Simulation summary

compound & space group & system & theory & remark & result \\
\hline
Cs2HgBiF6 & Fm-3m & at 3 GPa & LAK & - & electronic density of states at the Fermi level N(E$_{F}$) 0.366 states/eV per atom \\
InLi$_{2}$Pd & F$\bar{4}$3m & +2% uniaxial strain along [111] & RPBE & - & electronic density of states at the Fermi level N(E$_{F}$) 0.397 states/eV per atom; average Fermi velocity 8.534 10⁵ m/s; E$_{strain}$ 2.151 meV per atom; σ (uniaxial, tension positive) 1.687 GPa \\
α-MoSi2 & I4/mmm & - & PBE+D2 & - & electronic density of states at the Fermi level N(E$_{F}$) 0.081 states/eV per atom; energy per atom referenced to the P6222 structure -30.44 meV per atom \\
BaO$_{6}$SrTa$_{2}$ & P4/mmm & - & DFT (PBEsol) & doubtful: the k-mesh, or the interpolation on it, may be too coarse & electronic density of states at the Fermi level N(E$_{F}$) 0.237 states/eV per atom \\
AlInN$_{2}$Sn$_{4}$ & P$\bar{6}$m2 & - & vdW-DF2 & doubtful & electronic density of states at the Fermi level N(E$_{F}$) 0.353 states/eV per atom \\
CNTiW & P$\bar{3}$m1 & -1.5% biaxial strain in the (0001) plane & DFT (r2SCAN) & - & electronic density of states at the Fermi level N(E$_{F}$) 0.674 states/eV per atom \\
InSb & P4/nmm & - & DFT (LDA) & doubtful & electronic density of states at the Fermi level N(E$_{F}$) 0.328 states/eV per atom; average Fermi velocity 6.051 10⁵ m/s \\
Ge$_{2}$Ti & P6/mmm & - & DFT (PBE) & doubtful & electronic density of states at the Fermi level N(E$_{F}$) 0.581 states/eV per atom \\
MgFeTe2 & P-4m2 & - & DFT (PBE) & not the ground state & electronic density of states at the Fermi level N(E$_{F}$) 1.030 states/eV per atom; average Fermi velocity 0.675 10⁵ m/s; spin polarization near E$_{F}$ -88.79 %; highest spin moment of any atom 3.098 μ_B \\
rock-salt LuSe & Fm-3m & - & DFT (r2SCAN) & - & electronic density of states at the Fermi level N(E$_{F}$) 0.455 states/eV per atom; average Fermi velocity 9.131 10⁵ m/s \\
Ga$_{2}$NSb & P3m1 & - & DFT (LDA) & doubtful & electronic density of states at the Fermi level N(E$_{F}$) 0.384 states/eV per atom \\
AgAuHg$_{2}$ & Pmm2 & - & optB88-vdW & - & electronic density of states at the Fermi level N(E$_{F}$) 0.334 states/eV per atom; average Fermi velocity 11.26 10⁵ m/s \\